Computed values

* single Pt adatom on the Os(0001) surface: transition-state theory on PBEsol with r2SCAN+rVV10's prefactor (remark: the same calculation in r2SCAN+rVV10 missed its lab check on barriers) rate constant k<sub>hop</sub>(25 °C) per path, easiest direction 1.9e+06 s⁻¹, rate constant k<sub>hop</sub>(100 °C) per path, easiest direction 3.1e+07 s⁻¹, rate constant k<sub>hop</sub>(250 °C) per path, easiest direction 7.5e+08 s⁻¹, rate constant k<sub>hop</sub>(400 °C) per path, easiest direction 4.4e+09 s⁻¹
* lone Pd adatom on bare anatase TiO<sub>2</sub>(101): transition-state theory on PBEsol with r2SCAN+rVV10's prefactor (remark: the same calculation in r2SCAN+rVV10 missed its lab check on barriers) rate constant k<sub>hop</sub>(25 °C) per path, easiest direction 770 s⁻¹, rate constant k<sub>hop</sub>(100 °C) per path, easiest direction 79000 s⁻¹, rate constant k<sub>hop</sub>(250 °C) per path, easiest direction 1.6e+07 s⁻¹, rate constant k<sub>hop</sub>(400 °C) per path, easiest direction 2.9e+08 s⁻¹
* single adsorbed silver atom on (111)-oriented iridium strained 3% in biaxial tension: transition-state theory on RPBE with r2SCAN+rVV10's prefactor (remark: not checked against measurements; only a scale, as the barrier is under 3 kT) rate constant k<sub>hop</sub>(250 °C) per path, easiest direction 1.7e+11 s⁻¹, rate constant k<sub>hop</sub>(400 °C) per path, easiest direction 2.7e+11 s⁻¹
* atomic Al on a single HfSe<sub>2</sub> sheet (1T polytype, isolated adatom): transition-state theory on rev-vdW-DF2 with r2SCAN+rVV10's prefactor (remark: the same calculation in r2SCAN+rVV10 missed its lab check on barriers; only a scale, as the barrier is under 3 kT) rate constant k<sub>hop</sub>(400 °C) per path, easiest direction 2.2e+11 s⁻¹
* single Mn atom adsorbed on clean RuAl(110): transition-state theory on r2SCAN+rVV10 with rev-vdW-DF2's prefactor (remark: this method missed its lab check on barriers; the program warned about an electronic state; the slab's magnetism may be an artefact) rate constant k<sub>hop</sub>(25 °C) per path, easiest direction 710 s⁻¹, rate constant k<sub>hop</sub>(100 °C) per path, easiest direction 68000 s⁻¹, rate constant k<sub>hop</sub>(250 °C) per path, easiest direction 1.3e+07 s⁻¹, rate constant k<sub>hop</sub>(400 °C) per path, easiest direction 2.3e+08 s⁻¹
* a single Si adatom on bare GaAs(110): transition-state theory on PBEsol with r2SCAN+rVV10's prefactor (remark: the same calculation in r2SCAN+rVV10 missed its lab check on barriers; the adatom is metastable, as it's lower once it enters or rearranges the surface) rate constant k<sub>hop</sub>(25 °C) per path, easiest direction 1100 s⁻¹, rate constant k<sub>hop</sub>(100 °C) per path, easiest direction 92000 s⁻¹, rate constant k<sub>hop</sub>(250 °C) per path, easiest direction 1.4e+07 s⁻¹, rate constant k<sub>hop</sub>(400 °C) per path, easiest direction 2.4e+08 s⁻¹
* single Nb atom adsorbed on clean AlN(10-10): transition-state theory on HSE06//r2SCAN+rVV10 with r2SCAN+rVV10's prefactor (remark: the same calculation in r2SCAN+rVV10 missed its lab check on barriers; assumes that the spin changes freely along the path; functionals disagree on its spin) rate constant k<sub>hop</sub>(25 °C) per path, easiest direction 10 s⁻¹, rate constant k<sub>hop</sub>(100 °C) per path, easiest direction 2100 s⁻¹, rate constant k<sub>hop</sub>(250 °C) per path, easiest direction 890000 s⁻¹, rate constant k<sub>hop</sub>(400 °C) per path, easiest direction 2.6e+07 s⁻¹
* isolated Pd atom on a single MoSe<sub>2</sub> layer: transition-state theory on PBEsol with r2SCAN+rVV10's prefactor (remark: the same calculation in r2SCAN+rVV10 missed its lab check on barriers) rate constant k<sub>hop</sub>(25 °C) per path, easiest direction 26000 s⁻¹, rate constant k<sub>hop</sub>(100 °C) per path, easiest direction 1.2e+06 s⁻¹, rate constant k<sub>hop</sub>(250 °C) per path, easiest direction 9.3e+07 s⁻¹, rate constant k<sub>hop</sub>(400 °C) per path, easiest direction 1e+09 s⁻¹
* single Ni adatom on graphene under 3% of biaxial tension: transition-state theory on PBEsol with r2SCAN+rVV10's prefactor (remark: the same calculation in r2SCAN+rVV10 missed its lab check on barriers) rate constant k<sub>hop</sub>(25 °C) per path, easiest direction 76000 s⁻¹, rate constant k<sub>hop</sub>(100 °C) per path, easiest direction 2.7e+06 s⁻¹, rate constant k<sub>hop</sub>(250 °C) per path, easiest direction 1.6e+08 s⁻¹, rate constant k<sub>hop</sub>(400 °C) per path, easiest direction 1.5e+09 s⁻¹
* single W atom adsorbed on Rh(111) at a biaxial strain of −1.5%: transition-state theory on r2SCAN+rVV10 with PBEsol's prefactor (remark: not checked against measurements; the slab's magnetism may be an artefact) rate constant k<sub>hop</sub>(25 °C) per path, easiest direction 130000 s⁻¹, rate constant k<sub>hop</sub>(100 °C) per path, easiest direction 3.9e+06 s⁻¹, rate constant k<sub>hop</sub>(250 °C) per path, easiest direction 1.9e+08 s⁻¹, rate constant k<sub>hop</sub>(400 °C) per path, easiest direction 1.6e+09 s⁻¹
* single adatom of Co on Cu(100) with one quarter of its top-layer sites taken by Bi: transition-state theory on RPBE with r2SCAN+rVV10's prefactor (remark: not checked against measurements; the adatom is metastable, as it's lower once it enters or rearranges the surface; the added element's arrangement is assumed) rate constant k<sub>hop</sub>(25 °C) per path, easiest direction 980000 s⁻¹, rate constant k<sub>hop</sub>(100 °C) per path, easiest direction 2e+07 s⁻¹, rate constant k<sub>hop</sub>(250 °C) per path, easiest direction 6.2e+08 s⁻¹, rate constant k<sub>hop</sub>(400 °C) per path, easiest direction 4.2e+09 s⁻¹
* isolated Zn adatom on Cl-terminated Si(100)-(2×1) (one Cl per dimer atom): transition-state theory on r2SCAN+rVV10 (remark: this method missed its lab check on barriers; it may desorb before it hops) rate constant k<sub>hop</sub>(25 °C) per path, easiest direction 380 s⁻¹, rate constant k<sub>hop</sub>(100 °C) per path, easiest direction 37000 s⁻¹, rate constant k<sub>hop</sub>(250 °C) per path, easiest direction 6.9e+06 s⁻¹, rate constant k<sub>hop</sub>(400 °C) per path, easiest direction 1.3e+08 s⁻¹
* single Pb adatom on the Ta(110) surface: transition-state theory on r2SCAN+rVV10 (remark: this method missed its lab check on barriers; only a scale, as the barrier is under 3 kT) rate constant k<sub>hop</sub>(250 °C) per path, easiest direction 4e+10 s⁻¹, rate constant k<sub>hop</sub>(400 °C) per path, easiest direction 7.4e+10 s⁻¹
* Co self-adatom on Co(0001) in the presence of 0.25 ML O: transition-state theory on RPBE (remark: not checked against measurements; the search for paths was incomplete; the added element's arrangement is assumed; the prefactor is assumed, and may be tenfold off) rate constant k<sub>hop</sub>(25 °C) per path, easiest direction 440000 s⁻¹, rate constant k<sub>hop</sub>(100 °C) per path, easiest direction 1.5e+07 s⁻¹, rate constant k<sub>hop</sub>(250 °C) per path, easiest direction 9.2e+08 s⁻¹, rate constant k<sub>hop</sub>(400 °C) per path, easiest direction 9.5e+09 s⁻¹
* atomic Zn on a single ZrS<sub>2</sub> sheet (1T polytype, isolated adatom): transition-state theory on HSE06//r2SCAN+rVV10 with r2SCAN+rVV10's prefactor (remark: the same calculation in r2SCAN+rVV10 missed its lab check on barriers; the program warned about an electronic state; may depend on the cell and k-mesh; only a scale, as the barrier is under 3 kT) rate constant k<sub>hop</sub>(250 °C) per path, easiest direction 9.8e+11 s⁻¹, rate constant k<sub>hop</sub>(400 °C) per path, easiest direction 1.6e+12 s⁻¹
* single adatom of Cu on Al(111) with one quarter of its top-layer sites taken by Bi: transition-state theory on RPBE (remark: not checked against measurements; the search for paths was incomplete; a lower route may have been missed; a lower site may have been missed; the adatom is metastable, as it's lower once it enters or rearranges the surface; the adatom is partly embedded, or the surface buckles under it; the added element's arrangement is assumed; the prefactor is assumed, and may be tenfold off) rate constant k<sub>hop</sub>(25 °C) per path, easiest direction 1.8e+07 s⁻¹, rate constant k<sub>hop</sub>(100 °C) per path, easiest direction 3e+08 s⁻¹, rate constant k<sub>hop</sub>(250 °C) per path, easiest direction 7.7e+09 s⁻¹, rate constant k<sub>hop</sub>(400 °C) per path, easiest direction 5e+10 s⁻¹
* single Ni adatom on the Ag(110) surface: transition-state theory on PBEsol with r2SCAN+rVV10's prefactor (remark: the same calculation in r2SCAN+rVV10 missed its lab check on barriers; the adatom is metastable, as it's lower once it enters or rearranges the surface) rate constant k<sub>hop</sub>(25 °C) per path, easiest direction 1.8e+06 s⁻¹, rate constant k<sub>hop</sub>(100 °C) per path, easiest direction 3e+07 s⁻¹, rate constant k<sub>hop</sub>(250 °C) per path, easiest direction 7.8e+08 s⁻¹, rate constant k<sub>hop</sub>(400 °C) per path, easiest direction 4.7e+09 s⁻¹
* single Hf atom adsorbed on clean TiN(100): transition-state theory on rev-vdW-DF2 with r2SCAN+rVV10's prefactor (remark: the same calculation in r2SCAN+rVV10 missed its lab check on barriers; the program warned about an electronic state; only a scale, as the barrier is under 3 kT) rate constant k<sub>hop</sub>(400 °C) per path, easiest direction 6.4e+10 s⁻¹
* one Si atom adsorbed on a monolayer of h-BN: transition-state theory on r2SCAN+rVV10 (remark: this method missed its lab check on barriers) rate constant k<sub>hop</sub>(25 °C) per path, easiest direction 730000 s⁻¹, rate constant k<sub>hop</sub>(100 °C) per path, easiest direction 2.1e+07 s⁻¹, rate constant k<sub>hop</sub>(250 °C) per path, easiest direction 9.6e+08 s⁻¹, rate constant k<sub>hop</sub>(400 °C) per path, easiest direction 8e+09 s⁻¹
* single Mn atom adsorbed on clean TaC(100): transition-state theory on rev-vdW-DF2 with r2SCAN+rVV10's prefactor (remark: the same calculation in r2SCAN+rVV10 missed its lab check on barriers) rate constant k<sub>hop</sub>(25 °C) per path, easiest direction 4.9e+08 s⁻¹, rate constant k<sub>hop</sub>(100 °C) per path, easiest direction 2.2e+09 s⁻¹, rate constant k<sub>hop</sub>(250 °C) per path, easiest direction 1.2e+10 s⁻¹, rate constant k<sub>hop</sub>(400 °C) per path, easiest direction 3e+10 s⁻¹
* isolated vanadium adatom on Ru(0001) at full hydrogen coverage of the fcc hollows: transition-state theory on r2SCAN+rVV10 (remark: this method missed its lab check on barriers) rate constant k<sub>hop</sub>(25 °C) per path, easiest direction 32 s⁻¹, rate constant k<sub>hop</sub>(100 °C) per path, easiest direction 6000 s⁻¹, rate constant k<sub>hop</sub>(250 °C) per path, easiest direction 2.4e+06 s⁻¹, rate constant k<sub>hop</sub>(400 °C) per path, easiest direction 6.6e+07 s⁻¹
* single H adatom on the W(100) surface: transition-state theory on r2SCAN+rVV10 (remark: this method missed its lab check on barriers; the slab's magnetism may be an artefact) rate constant k<sub>hop</sub>(25 °C) per path, easiest direction 4.2e+06 s⁻¹, rate constant k<sub>hop</sub>(100 °C) per path, easiest direction 9.4e+07 s⁻¹, rate constant k<sub>hop</sub>(250 °C) per path, easiest direction 3.5e+09 s⁻¹, rate constant k<sub>hop</sub>(400 °C) per path, easiest direction 2.7e+10 s⁻¹
* a single Os adatom on Pt(111): transition-state theory on PBEsol with r2SCAN+rVV10's prefactor (remark: the same calculation in r2SCAN+rVV10 missed its lab check on barriers) rate constant k<sub>hop</sub>(25 °C) per path, easiest direction 880000 s⁻¹, rate constant k<sub>hop</sub>(100 °C) per path, easiest direction 1.8e+07 s⁻¹, rate constant k<sub>hop</sub>(250 °C) per path, easiest direction 5.7e+08 s⁻¹, rate constant k<sub>hop</sub>(400 °C) per path, easiest direction 3.9e+09 s⁻¹
* single Co adatom on the V(110) surface: transition-state theory on r2SCAN+rVV10 with PBEsol's prefactor (remark: this method missed its lab check on barriers; functionals disagree on its spin; the slab's magnetism may be an artefact) rate constant k<sub>hop</sub>(25 °C) per path, easiest direction 3.7e+08 s⁻¹, rate constant k<sub>hop</sub>(100 °C) per path, easiest direction 2.1e+09 s⁻¹, rate constant k<sub>hop</sub>(250 °C) per path, easiest direction 1.6e+10 s⁻¹, rate constant k<sub>hop</sub>(400 °C) per path, easiest direction 4.8e+10 s⁻¹
* single Ta adatom on the Mo(211) surface: transition-state theory on RPBE with r2SCAN+rVV10's prefactor (remark: the same calculation in r2SCAN+rVV10 missed its lab check on barriers) rate constant k<sub>hop</sub>(25 °C) per path, easiest direction 3300 s⁻¹, rate constant k<sub>hop</sub>(100 °C) per path, easiest direction 190000 s⁻¹, rate constant k<sub>hop</sub>(250 °C) per path, easiest direction 1.9e+07 s⁻¹, rate constant k<sub>hop</sub>(400 °C) per path, easiest direction 2.5e+08 s⁻¹
* Mn adatom on monolayer MoS<sub>2</sub>, biaxial tensile strain ε = 3%, single-adatom limit: transition-state theory on rev-vdW-DF2 with r2SCAN+rVV10's prefactor (remark: the same calculation in r2SCAN+rVV10 missed its lab check on barriers; assumes that the spin changes freely along the path; functionals disagree on its spin) rate constant k<sub>hop</sub>(25 °C) per path, easiest direction 220 s⁻¹, rate constant k<sub>hop</sub>(100 °C) per path, easiest direction 24000 s⁻¹, rate constant k<sub>hop</sub>(250 °C) per path, easiest direction 4.9e+06 s⁻¹, rate constant k<sub>hop</sub>(400 °C) per path, easiest direction 9.5e+07 s⁻¹
* single Na adatom on the Ti(0001) surface: transition-state theory on RPBE (remark: the same calculation in r2SCAN+rVV10 missed its lab check on barriers; a barrier under about 0.01 eV isn't resolved; the prefactor is assumed, and may be tenfold off; only a scale, as the barrier is under 3 kT) rate constant k<sub>hop</sub>(25 °C) per path, easiest direction 4.4e+12 s⁻¹, rate constant k<sub>hop</sub>(100 °C) per path, easiest direction 5.9e+12 s⁻¹, rate constant k<sub>hop</sub>(250 °C) per path, easiest direction 8.9e+12 s⁻¹, rate constant k<sub>hop</sub>(400 °C) per path, easiest direction 1.2e+13 s⁻¹
* single Ge adatom on the Zn(0001) surface: transition-state theory on PBEsol with r2SCAN+rVV10's prefactor (remark: the same calculation in r2SCAN+rVV10 missed its lab check on barriers; only a scale, as the barrier is under 3 kT) rate constant k<sub>hop</sub>(250 °C) per path, easiest direction 2.4e+11 s⁻¹, rate constant k<sub>hop</sub>(400 °C) per path, easiest direction 4.1e+11 s⁻¹
* a single F adatom on Hf(0001): transition-state theory on PBEsol (remark: the same calculation in r2SCAN+rVV10 missed its lab check on barriers) rate constant k<sub>hop</sub>(25 °C) per path, easiest direction 2.1e+07 s⁻¹, rate constant k<sub>hop</sub>(100 °C) per path, easiest direction 2.5e+08 s⁻¹, rate constant k<sub>hop</sub>(250 °C) per path, easiest direction 4.2e+09 s⁻¹, rate constant k<sub>hop</sub>(400 °C) per path, easiest direction 2e+10 s⁻¹
* one Mn atom on the otherwise adsorbate-free, distorted (100) surface of cubic TaN: transition-state theory on rev-vdW-DF2 (remark: the same calculation in r2SCAN+rVV10 missed its lab check on barriers; a soft, vacancy-free slab, unlike the real crystal) rate constant k<sub>hop</sub>(25 °C) per path, easiest direction 450000 s⁻¹, rate constant k<sub>hop</sub>(100 °C) per path, easiest direction 9.9e+06 s⁻¹, rate constant k<sub>hop</sub>(250 °C) per path, easiest direction 3.4e+08 s⁻¹, rate constant k<sub>hop</sub>(400 °C) per path, easiest direction 2.4e+09 s⁻¹
* Ag adatom on monolayer WSe<sub>2</sub>, biaxial tensile strain ε = 1.5%, single-adatom limit: transition-state theory on PBEsol with r2SCAN+rVV10's prefactor (remark: the same calculation in r2SCAN+rVV10 missed its lab check on barriers; only a scale, as the barrier is under 3 kT) rate constant k<sub>hop</sub>(100 °C) per path, easiest direction 7.4e+10 s⁻¹, rate constant k<sub>hop</sub>(250 °C) per path, easiest direction 1.5e+11 s⁻¹, rate constant k<sub>hop</sub>(400 °C) per path, easiest direction 2.2e+11 s⁻¹
* single Ni adatom on the Au(111) surface: transition-state theory on PBEsol with r2SCAN+rVV10's prefactor (remark: the same calculation in r2SCAN+rVV10 missed its lab check on barriers) rate constant k<sub>hop</sub>(25 °C) per path, easiest direction 7.7e+09 s⁻¹, rate constant k<sub>hop</sub>(100 °C) per path, easiest direction 2.6e+10 s⁻¹, rate constant k<sub>hop</sub>(250 °C) per path, easiest direction 1e+11 s⁻¹